Calculated properties

r²SCAN+rVV10 predicts that the band of the umbrella of CH3 bonded to Si (3 modes per cell) at the reacting site before the step O-SiMe3* + HfCl4 → O-HfCl3* + SiMe3Cl (earlier: SiMe3(NMe2) binds at O-H and loses NMe2 as HNMe2) on hydroxylated (101) face of α-cristobalite SiO2 with 4.9 OH nm⁻² present as single silanols (cell area 1.6 nm²) (remark: such values missed their lab check in r2SCAN+rVV10) has a harmonic wavenumber (intensity-weighted mean) of 1272 cm-1 and a harmonic wavenumber with D in place of H of 1013 cm-1.